Task: estimate the r2SCAN meta-GGA result for the point defect Sb_P (site 1 of 4) in TaNb5P6 (C2) (1 in every 18 substituted).
Answer: lattice constant a 4.751 Å, lattice constant b 11.50 Å, unit cell dimension c 7.498 Å, mean dopant-site bond length (CN = 6) 2.679 Å and relative change in volume per atom 1.828 %

Q: What does MACE-MPA-0 (machine-learned potential) give for V3Se2S2 (Cm)?
A: The bulk modulus K is 67 GPa.

Task: estimate the r2SCAN meta-GGA result for a (001)-oriented surface of zinc diarsenide (P4_32_12) (t_film = 9.7 Å).
Answer: surface energy 0.44 J m⁻²

Q: What does HSE06 hybrid DFT give for a (010)-oriented surface of CoPdNi3 (Cm) (t_film = 6.4 Å) (remark: doubtful: the cells may be in different spin or electronic states, so their differences needn't come from the stated change)?
A: The magnetic moment is 1.05 Bohr magnetons per atom.